Calculated properties

compound	symmetry	case	theory	result
ZrS3	P21/m	temperature: 300	HSE06+D3	lattice thermal conductivity along c at 300 K by the Boltzmann equation in HSE06 2.53 W/(m K)
LaNi2B2	I4/mmm	-	DFT-r2SCAN	energy of formation -0.4 eV/atom
mercury beryllium telluride (Hg3BeTe4)	P-43m, No. 215	-	AMSET without the carriers' screening of phonons (r2SCAN's bands fitted to HSE06's, with spin-orbit coupling)	mobility of holes at 600 K by AMSET 21 cm²/(V s); peak power factor with holes at 600 K by AMSET 13.2 μW/(cm K²); Seebeck coefficient with 10¹⁹ holes per cm³ at 600 K by AMSET 391 μV/K; peak figure of merit with holes at 600 K for an assumed lattice 0.56; mobility of holes at 600 K by AMSET along the second-best axis 21 cm²/(V s); rate at which polar phonons scatter holes in the pure crystal at 600 K 126.8 per ps
Cd4S3Se	Pmn2_1, No. 31	-	HSEsol	electronic permittivity 5.44; lowest optical vibration at Γ 40 cm⁻¹; highest vibration at Γ, with the longitudinal shift 303 cm⁻¹
Ca9Sn3O2	P-3m1	(10-10) surface	DFT-r2SCAN	surface energy 0.8 J/m2
Ti-Zn-Bi compound Ti4ZnBi2	I4/mcm, No. 140	-	DFT-PBEsol	net moment 0.0 μB/atom
LiV4O10	P21	-	r2SCAN+U	density 3.28 g/cm³; energy above competing phases 28 meV/atom
SrPt2	Fd-3m	-	DFT-r2SCAN	spin polarisation of the current, negative for the minority spin 0.00 %; lowest plasma frequency of any direction 4.44 eV; highest plasma frequency of any direction 4.44 eV; resistivity times mean free path 12.8 10⁻¹⁶ Ω m²; resistivity times mean free path, along the best axis 12.8 10⁻¹⁶ Ω m²; resistivity times mean free path, along the worst axis 12.8 10⁻¹⁶ Ω m²
barium magnesium antimonide (BaMg2Sb2)	P-3m1, No. 164	-	DFT-r2SCAN	energy of formation -1.0 eV/atom
S2Sc4Se3	C2/m, No. 12	-	phonons alone in r2SCAN, at 300 K	mean free path of electrons at 300 K in r2SCAN, with any correction for spin-orbit coupling 4.6 nm; phonon-limited resistivity at 300 K 52.02 μΩ cm
yttrium mercury selenide (Y3HgSe2)	Immm, No. 71	-	derived from Eliashberg theory (on r2SCAN's linear response, with PBEsol's spin-orbit correction)	thermodynamic critical field at 0 K 0 mT
AsBiOSr4(001)	I4mm, No. 107	-	r2SCAN+rVV10	surface energy 0.6 J/m2
MgZnS2	I-42d	-	DFT-HSE06	calculated band gap 3.9 eV
Ba-Zn-Ga compound BaZnGa	P-6m2, No. 187	-	DFT-r2SCAN	shear modulus 14 GPa; Young's modulus 38 GPa
zirconium nitride fluoride (ZrNF)	P2_1/c, No. 14	-	DFT-r2SCAN	electronic permittivity by r2SCAN 5.59
Ag3NO3Se	R3c, No. 161	-	r2SCAN+rVV10	volume 15 Å³/atom
Y2Se3	Fddd	-	r2SCAN+rVV10	shear modulus 29 GPa; Young's modulus 72 GPa
Ga4GeSb2Te	I-42m, No. 121	-	DFT-HSE06	lattice thermal conductivity along a at 300 K by the Boltzmann equation in HSE06 13.48 W/(m K); lattice thermal conductivity along b at 300 K by the Boltzmann equation in HSE06 13.48 W/(m K); lattice thermal conductivity along c at 300 K by the Boltzmann equation in HSE06 12.01 W/(m K); free path beyond which half of the heat is carried at 300 K by the Boltzmann equation in HSE06 127.1 nm; mean lattice thermal conductivity with one isotope of each element at 300 K by the Boltzmann equation in HSE06 13.28 W/(m K); share of the heat-carrying phonons' scattering that is by four-phonon collisions at 300 K by the Boltzmann equation in HSE06 10.4 %
kieserite-type CoSeO4·H2O	-	-	r2SCAN+rVV10	largest atomic moment 2.56 μB; magnetisation 0.00 T; lead of parallel spins over the best other order -12 meV per magnetic atom
Cu2CdSnTe3S	Cm	-	r2SCAN+rVV10	lattice thermal conductivity along a at 300 K by the Boltzmann equation in r2SCAN 4.42 W/(m K); lattice thermal conductivity along b at 300 K by the Boltzmann equation in r2SCAN 4.11 W/(m K); lattice thermal conductivity along c at 300 K by the Boltzmann equation in r2SCAN 3.66 W/(m K); free path beyond which half of the heat is carried at 300 K by the Boltzmann equation in r2SCAN 96.2 nm; mean lattice thermal conductivity with one isotope of each element at 300 K by the Boltzmann equation in r2SCAN 4.00 W/(m K); share of the heat-carrying phonons' scattering that is by four-phonon collisions in r2SCAN with dispersion forces at 300 K 16 %
perovskite bismuth indate	Pna2_1, No. 33	-	DFT-HSE06	calculated least direct gap 4.31 eV
lanthanum scandium sulfide (LaScS3)	Pnma, No. 62	-	DFT-r2SCAN	electronic permittivity by r2SCAN 7.15
La3InTe6	Cmc21	-	DFT-r2SCAN	density 5.76 g/cm³; energy above competing phases 22 meV/atom; cohesive energy 4.29 eV/atom
tin silicide (SnSi3)	P-4m2, No. 115	-	DFT-r2SCAN	volume 23 Å³/atom
Sc5SbTe4	R-3m	-	isotropic Eliashberg theory in r2SCAN	superconducting temperature by isotropic Eliashberg theory in r2SCAN 0.0 K
Cd3ZnS4	P-43m	(211) surface	r2SCAN+rVV10	surface energy 0.8 J/m2
Pt4S3Se	P-4m2, No. 115	-	Boltzmann equation in r2SCAN+rVV10	share of the lattice thermal conductivity that is tunnelling between modes at 300 K by the Boltzmann equation in r2SCAN 0.21 %; ratio of the best direction's lattice thermal conductivity to the worst's at 300 K by the Boltzmann equation in r2SCAN 1.39; lattice thermal conductivity in its worst direction at 300 K by the Boltzmann equation in r2SCAN 35.59 W/(m K); mean width of the phonons, as a share of their frequency, at 300 K by the Boltzmann equation in r2SCAN 0.26 %; mean lattice thermal conductivity in r2SCAN with dispersion forces at 300 K 44.7 W/(m K)
Zr2Mn3Ir	R-3m	-	DFT-r2SCAN	volume 16 Å³/atom
Co2Ge2La2N(001)	C2/m, No. 12	-	DFT-r2SCAN	work function 2.6 eV
rock-salt scandium monoselenide	Fm-3m, No. 225	-	DFT-r2SCAN	width of the clear window above the lowest plasmon 0.00 eV; width of the hyperbolic range of photon energy 0.00 eV; chroma C* 70; lightness L* 72.8; redness a* 6; yellowness b* 70
As3Ge3Sc10	P-62m, No. 189	-	DFT-r2SCAN	phonon-limited resistivity at 300 K along the best direction in r2SCAN, with any correction for spin-orbit coupling 77.19 μΩ cm
Ca3LaIn4	R-3m	-	r2SCAN+rVV10	bulk modulus 44 GPa